crystal	space group	system	method	result
orthorhombic Cr6FeCoB4	Amm2, no. 38	+0.8% biaxial strain parallel to (001)	r2SCAN	maximum distance from B to its first-shell neighbors 2.195 Å; (001) out-of-plane strain -0.513 %
triclinic C6H8B2O4	P-1, no. 2	+2.4% biaxial strain parallel to (010)	HSE06+D3	maximum distance from B to its first-shell neighbors 1.561 Å; (010) out-of-plane strain -2.584 %